Simulation summary

Compound & Space group & Case & Theory & Remark & Highest optical phonon frequency at Γ [cm⁻¹] \\
\hline
ScGa$_2$ & P6/mmm & - & HSE06 hybrid DFT & without LO-TO splitting & 252 \\
SrZrAu$_2$ & P4/mmm & - & HSE06 hybrid DFT & without LO-TO splitting & 150 \\
PbGe3Si & Imm2 & +3% uniaxial strain along [010] & r2SCAN meta-GGA & without LO-TO splitting & 422 \\
Cd$_2$HgSeTe$_2$ & Imm2 & - & DFT-LDA & without LO-TO splitting & 178 \\